Computed values

Hf2Ag7 (I4/mmm)
functional: r2SCAN
bulk modulus: 106 GPa

FeAl3O6 (R3)
functional: r2SCAN+U
bulk modulus: 244 GPa

CrAlSi (P3212)
functional: r2SCAN
bulk modulus: 170 GPa

BaMgGe (P4/nmm)
functional: r2SCAN+rVV10
bulk modulus: 37 GPa